First-principles data

Formula  Space group  System  Theory  Result
Ti4BeN2  Cmcm  (001) surface  DFT (r2SCAN)  surface energy γ 2.65 J/m2
In2 Rb3 Sb2  Immm  wavelength: 555, thickness: 200  PBEsol, for the best-conducting or the mean polarisation  photon energy at which the imaginary part of the interband dielectric function reaches 1 (highest-conductivity polarization or polarization average) 1.04 eV
In2 P4 Sr3  Pnnm  -  perturbation theory (r2SCAN)  ion-clamped dielectric constant passed to AMSET 8.5
Nb1 Si1(010) surface  Cmcm  -  DFT (r2SCAN)  surface energy γ 1.74 J/m2